Simulation summary

Task: estimate the r²SCAN+rVV10 result for jeppeite (K2Ti6O13) (C2/m).
Answer: bulk modulus K 131 GPa

Task: estimate the r2SCAN meta-GGA result for tetragonal Pm5Ag3 (No. 140).
Answer: bulk modulus K 48 GPa

Q: What does r2SCAN meta-GGA give for orthorhombic KLiSn (No. 63)?
A: The bulk modulus K is 10 GPa.

Q: What does r²SCAN+U give for rhombohedral MgMnTi2O6 (No. 146)?
A: The bulk modulus K is 177 GPa.

Task: estimate the r2SCAN meta-GGA result for tetragonal TlBa5I4 (No. 87).
Answer: bulk modulus K 20 GPa

Task: estimate the r2SCAN meta-GGA result for rhombohedral Pt2AuPb4 (No. 166).
Answer: bulk modulus K 83 GPa

Q: What does r2SCAN meta-GGA give for rhombohedral Sc5Zr3N8 (No. 166)?
A: The bulk modulus K is 231 GPa.

Task: estimate the r²SCAN+U result for triclinic CaCrP2O7 (No. 2).
Answer: bulk modulus K 67 GPa

Task: estimate the r2SCAN meta-GGA result for rhombohedral Pm2S3 (No. 167).
Answer: bulk modulus K 69 GPa

Q: What does r²SCAN+rVV10 give for tetragonal Ga2MoO6 (No. 136)?
A: The bulk modulus K is 226 GPa.

Task: estimate the r2SCAN meta-GGA result for orthorhombic Ra2IrO5 (No. 62).
Answer: bulk modulus K 83 GPa

Q: What does r2SCAN meta-GGA give for tetragonal MgPt5Be4 (No. 123)?
A: The bulk modulus K is 203 GPa.